Calculated properties

Crystal, Theory, Shortest Cu-Cu distance [Å]
"[1-10] Σ3 asymmetric tilt GB of face-centered cubic Cu, boundary plane (22-1)/(001)", r2SCAN, 2.42